Calculated properties

Q: What does GW (G0W0 from r²SCAN) give for LaBiO2I2 [P4mm]?
A: The optical reflectance for 589 nm light is 17.26 %, the n at 589 nm is 2.422, the Im(ñ) at 589 nm is 0.000, the n at 193 nm is 2.583 and the Im(ñ) at 193 nm is 1.967.

Q: What does GAM give for ZrW2MoSe5S3 [Pm]?
A: The optical reflectance for 589 nm light is 37.34 %, the n at 589 nm is 3.997, the n at 193 nm is 1.781 and the Im(ñ) at 193 nm is 2.073.

Task: estimate the DFT-PBEsol result for ordered Sr0.5Ca0.5Cu2O3 [Pmm2].
Answer: optical reflectance for 589 nm light 21.35 %, n at 589 nm 1.497, Im(ñ) at 589 nm 1.174, n at 193 nm 1.470 and Im(ñ) at 193 nm 1.035

Q: What does DFT-PBEsol give for In5SbP2S3 [Pmm2]?
A: The optical reflectance for 589 nm light is 33.63 %, the n at 589 nm is 3.693, the Im(ñ) at 589 nm is 0.482, the n at 193 nm is 1.296 and the Im(ñ) at 193 nm is 2.094.

Task: estimate the DFT-r2SCAN result for ordered Li2RhAl0.5Ga0.5 [P-4m2].
Answer: optical reflectance for 589 nm light 68.36 %, n at 589 nm 1.705 and Im(ñ) at 193 nm 1.106

Task: estimate the TASK result for Ge substituting for N in AgH4WNS4 [I-4] (1 in 4).
Answer: optical reflectance for 589 nm light 19.38 %, n at 589 nm 2.572, Im(ñ) at 589 nm 0.025, n at 193 nm 1.931 and Im(ñ) at 193 nm 1.178

Q: What does rev-vdW-DF2 give for In2AlPSbAs [Pm]?
A: The optical reflectance for 589 nm light is 39.87 %, the n at 589 nm is 4.077, the Im(ñ) at 589 nm is 1.160, the n at 193 nm is 0.912 and the Im(ñ) at 193 nm is 2.276.

Q: What does rev-vdW-DF2 give for HfZrTiSnS8 [P2/m]?
A: The optical reflectance for 589 nm light is 42.20 %, the n at 589 nm is 3.345, the Im(ñ) at 589 nm is 2.067, the n at 193 nm is 1.969 and the Im(ñ) at 193 nm is 2.273.

Task: estimate the DFT-r2SCAN result for BaSr3IrS6 [R-3c].
Answer: optical reflectance for 589 nm light 21.86 %, n at 589 nm 2.748, Im(ñ) at 589 nm 0.140, n at 193 nm 2.130 and Im(ñ) at 193 nm 1.303

Q: What does DFT-r2SCAN give for Ba2Sr2SnS5 [Cm] (remark: doubtful)?
A: The optical reflectance for 589 nm light is 27.47 % and the Im(ñ) at 589 nm is 1.422.

Task: estimate the DFT-r2SCAN result for Zn replacing Cd (Zn_Cd) in NiCdF6 [R-3] (substitution level 1/4) (remark: doubtful: two programs disagree under PBEsol).
Answer: optical reflectance for 589 nm light 21.89 %, n at 589 nm 2.735 and Im(ñ) at 589 nm 0.239

Q: What does DFT-r2SCAN give for MgSc2SnSi [Pmc2_1]?
A: The optical reflectance for 589 nm light is 50.75 %, the n at 589 nm is 3.124, the Im(ñ) at 589 nm is 2.892, the n at 193 nm is 1.343 and the Im(ñ) at 193 nm is 2.432.

Q: What does DFT-PBEsol give for Na6S2O9 [I4/mmm]?
A: The optical reflectance for 589 nm light is 5.599 %, the n at 589 nm is 1.620, the Im(ñ) at 589 nm is 0.000, the n at 193 nm is 1.736 and the Im(ñ) at 193 nm is 0.206.

Task: estimate the DFT-HSE06 result for Rb2CuAuCl6 [I4/mmm] (remark: doubtful: two programs disagree under PBEsol).
Answer: optical reflectance for 589 nm light 26.36 % and Im(ñ) at 589 nm 1.292

Q: What does mTASK give for Ge replacing O (Ge_O) in cassiterite (SnO2) (x_Ge = 25%)?
A: The optical reflectance for 589 nm light is 30.24 %, the Im(ñ) at 589 nm is 1.435, the n at 193 nm is 1.637 and the Im(ñ) at 193 nm is 1.026.

Task: estimate the DFT-r2SCAN result for a neutral N vacancy (V_N) in ordered Hf0.5Ti0.5N [I4_1/amd] (32 atoms per supercell).
Answer: optical reflectance for 589 nm light 72.86 %, n at 589 nm 0.916, Im(ñ) at 589 nm 3.135, n at 193 nm 2.304 and Im(ñ) at 193 nm 1.487

Q: What does revTPSS give for Ti2PtAl3 [P6_3/mmc] (remark: doubtful)?
A: The optical reflectance for 589 nm light is 53.97 %, the n at 589 nm is 2.920, the Im(ñ) at 589 nm is 3.163, the n at 193 nm is 1.387 and the Im(ñ) at 193 nm is 2.495.

Task: estimate the DFT-PBEsol result for LaCo2Pt2Si [Cmmm] (remark: doubtful).
Answer: optical reflectance for 589 nm light 60.69 % and Im(ñ) at 589 nm 3.711

Q: What does DFT-r2SCAN give for ZnInAl10 [C2/m]?
A: The optical reflectance for 589 nm light is 88.01 %, the n at 589 nm is 1.647, the Im(ñ) at 589 nm is 6.923, the n at 193 nm is 0.119 and the Im(ñ) at 193 nm is 2.230.

Task: estimate the DFT-r2SCAN result for ScPtSn [P-62m].
Answer: optical reflectance for 589 nm light 49.93 %, n at 589 nm 4.316, Im(ñ) at 589 nm 2.495, n at 193 nm 1.599 and Im(ñ) at 193 nm 2.280

Task: estimate the BEEF-vdW result for HfAl2Ga [F222].
Answer: optical reflectance for 589 nm light 55.29 %, n at 589 nm 5.500, n at 193 nm 0.847 and Im(ñ) at 193 nm 2.771

Task: estimate the HSE06+BSE result for IrAsSe [P2_13].
Answer: optical reflectance for 589 nm light 40.26 % and n at 589 nm 4.472

Task: estimate the TASK result for Zr replacing Zn (Zr_Zn) in ZnO (substitution level 1/18).
Answer: optical reflectance for 589 nm light 0.668 %, n at 589 nm 0.965, Im(ñ) at 589 nm 0.157, n at 193 nm 1.986 and Im(ñ) at 193 nm 0.415

Task: estimate the DFT-r2SCAN result for ordered ZrSe0.75S0.25 [C2].
Answer: optical reflectance for 589 nm light 47.41 %, n at 589 nm 3.313, Im(ñ) at 589 nm 2.568, n at 193 nm 2.533 and Im(ñ) at 193 nm 2.108